- gaseous WOF, name: fluorooxotungsten: ωB97M-V//ωB97X-D3(BJ) (remark: a ground state's spin is unsure) W(6s) character of the attached electron's orbital at the anion's equilibrium geometry 72 %, W(5d) character of the attached electron's orbital at the anion's equilibrium geometry 23 %, r_rms (added-electron orbital, anion at its optimized geometry) 2.0 Å